Compound  Symmetry  Functional  Theoretical energy gap [eV]
hafnium arsenide HfAs  P6$_{3}$/mmc, #194  PBEsol  0.00
calcium cobalt aluminum carbide Ca$_{2}$Co$_{2}$AlC  Immm, #71  r2SCAN  0.00
CaIn4Pb4  I4/mmm  r2SCAN  0.00
BaCaNH  P63mc  G0W0 with spin-orbit coupling  3.01
cesium niobium rhenium oxide Cs$_{2}$Nb$_{3}$ReO$_{12}$  R3, #146  DD-r²SCANH with spin-orbit coupling  3.86
potassium thallium fluoride K$_{3}$TlF$_{4}$  Fmm2, #42  DD-r²SCANH with spin-orbit coupling  6.87
KZnBH₄Cl₂  P2₁/m, No. 11  r²SCAN+rVV10  5.67
LiSb$_{2}$O$_{3}$I  P321, #150  HSE06  3.28